{"compound": "monoclinic HfO2", "space_group": "P21/c", "method": "r²SCAN", "net magnetization [μB per atom]": 0.00}